Computed values

PBEsol+SOC predicts that Mn2Ni3Cu (P4/mmm) (on the lattice of Mn2Pd3Cu) has a calculated VBM–CBM gap of 0.00 eV.
GGA-PBEsol predicts that orthorhombic AgAuSn8 (C222) (biaxial ε∥ = -1%, (100) plane) has a calculated VBM–CBM gap of 0.00 eV.
LAK predicts that orthorhombic Pt3Si2SnTi3 (Imm2) has a calculated VBM–CBM gap of 1.14 eV.
HSE gives monoclinic BiK2S4Y (P2/m) a calculated VBM–CBM gap of 2.81 eV.
r2SCAN+rVV10 gives orthorhombic FePtRhV (Pmmm) (uniaxial strain ∥ [001]: +0.5%) (remark: doubtful) a calculated VBM–CBM gap of 0.00 eV.
OFR2 predicts that orthorhombic Mn5Si (Cmmm) (under 8 GPa pressure) has a calculated VBM–CBM gap of 0.00 eV.
r²SCAN gives monoclinic ordered Cs0.5K0.5BeBr3 (Cm) (biaxial ε∥ = -0.75%, (100) plane) a calculated VBM–CBM gap of 5.09 eV.
HISS predicts that monoclinic Cu4V (C2/m) (remark: not the ground state) has a calculated VBM–CBM gap of 0.00 eV.